BCl3 on clean α-Al2O3(1-102), coverage 0.82 per nm², intact
functional: r2SCAN+rVV10
Q_Bader(adsorbate), net: -0.04 e
vacuum energy level shift on adsorption: 0.44 eV

hydroxylated hexagonal-phase La2O3 (0001) (OH coverage = 10.0 nm⁻²), reaction O-H* + AlEt3 → O-AlEt2* + C2H6 (first ligand exchange), 1.20 nm² cell
functional: transition-state theory on rev-vdW-DF2//r2SCAN+rVV10
remark: r2SCAN+rVV10 missed its lab check on barriers
log10 of the surface reaction rate constant in s⁻¹, starting from the adsorbed state, at 100 °C: 5.1
log10 of the surface reaction rate constant in s⁻¹, starting from the adsorbed state, at 200 °C: 6.6
log10 of the surface reaction rate constant in s⁻¹, starting from the adsorbed state, at 300 °C: 7.6
log10 of the surface reaction rate constant in s⁻¹, starting from the adsorbed state, at 400 °C: 8.3